amorphous In-Ga-Zn oxide (In:Ga:Zn = 1:1:2), O atom (bonded to 1 In and 3 Zn; 3.26 Å from the defect) at an O vacancy with one H 3.1 Å away (charge -1; as H on metal; the missing O was bonded to 1 In, 1 Ga and 2 Zn; the metals nearest to the vacant site are In at 1.7 Å, In at 2.1 Å, Zn at 2.2 Å, Ga at 2.7 Å and Zn at 3.2 Å) / r²SCAN (remark: not checked against measurements; a learned potential made the glass; metals trap two of the electrons, and in HSE06 such forms are almost never as stable as charge +1; includes a lasting rearrangement of the glass; without the cell's charged background, about 0.2 eV higher per unit of positive charge; with the core hole its sign may differ) / initial-state O 1s binding-energy shift (relative to its element's mean in the defect-free film): -0.05 eV / initial-state O 1s binding-energy shift (relative to the same atom without the defect): 0.09 eV
amorphous phase of In-Ga-Zn-O with 2:1:2 cation stoichiometry, O atom (bonded to 3 In and 1 Ga; 3.51 Å from the defect) at an O vacancy holding one H (charge +1; as H on metal; the missing O was bonded to 1 In, 1 Ga and 1 Zn; nearest metals Ga at 1.7 Å, In at 2.3 Å, Zn at 2.4 Å, In at 3.3 Å and Zn at 3.3 Å) / r²SCAN (remark: not checked against measurements; a learned potential made the glass; without the cell's charged background, about 0.2 eV higher per unit of positive charge; with the core hole its sign may differ) / initial-state O 1s binding-energy shift (relative to its element's mean in the defect-free film): 0.19 eV / initial-state O 1s binding-energy shift (relative to the same atom without the defect): 0.18 eV